Simulation summary

Crystal & Symmetry & Case & Theory & Remark & Surface energy [J m-2] \\
\hline
Ti4RhPd & P4/mmm & (101) surface plane, film 11.6 angstroms in thickness & BEEF-vdW & doubtful: it includes the strain energy of another functional's geometry & 2.13 \\